interstitial H at the coincidence interface of Pnma NiSi(010) with two sheets of graphene, most stable site, one solute atom per 1.13 nm², matched at 4:21 surface cells, rotated by 12.6°, graphene strained by 2.4% and 1% by r2SCAN+rVV10 (remark: an idealized interface, with no sites tried inside the graphene) → smallest H-Si spacing around the H solute 1.48 Å, Q_Bader(H solute) -0.69 e, on-site moment of the H solute by Hirshfeld population analysis 0.00 Bohr magnetons, volume of the Voronoi polyhedron around the H solute 16.7 Å^3